[r²SCAN-D4//ωB97X-D3(BJ)] the gas-phase dissociative ionization e⁻ + Ni(vtms)(CO)2 → Ni(CO)2 + SiMe3(vinyl)⁺ + 2 e⁻, vtms: vinyltrimethylsilane (remark: not checked against measurements): Eth (thermochemical, 0 K) = 10.54 eV